{"compound": "gaseous Si(OMe)3(dmp)", "system": "name: (3-dimethylaminopropyl)trimethoxysilane", "method": "ωB97M-V//ωB97X-D3(BJ)", "N 2p contribution to the hole orbital after ionisation without geometry relaxation [%]": 63, "H 1s contribution to the hole orbital after ionisation without geometry relaxation [%]": 19, "C 2p contribution to the hole orbital after ionisation without geometry relaxation [%]": 8, "root-mean-square radius of the orbital emptied on vertical ionisation [angstrom]": 1.7}